Computed values

rev-vdW-DF2//r2SCAN+rVV10 run on silanol-terminated alpha-quartz SiO2 (0001) surface, 9.7 OH nm⁻², all geminal, etch step (*O)2Si(OH)2 + FNO(g) → (*O)2SiF(OH) + OH(NO)(g) (FNO replacing OH), 1.44 nm² slab cell (remark: not checked against measurements) finished: adsorption energy before reaction (negative if bound) = -0.23 eV, reaction energy (from the separated reactants to the separated products) = -0.15 eV, reaction energy (from the separated reactants to the separated products, at the best site found) = -0.24 eV, reaction energy (from the separated reactants to the adsorbed products, before desorption) = -0.52 eV, desorption energy of the gaseous product = 0.37 eV
RPBE//r2SCAN+rVV10 run on silicon (100)-(2×1) surface, dimer dangling bonds each saturated by one H, reaction Si-H* + HfBr4 → Si-HfBr3* + HBr (ligand exchange on a hydrogen-ended surface), in-plane supercell area 1.18 nm² (remark: not checked against measurements) finished: adsorption energy before reaction (negative if bound) = 0.52 eV, reaction energy (from the separated reactants to the separated products) = 1.86 eV, reaction energy (from the separated reactants to the adsorbed products, before desorption) = 2.16 eV, desorption energy of the gaseous product = -0.30 eV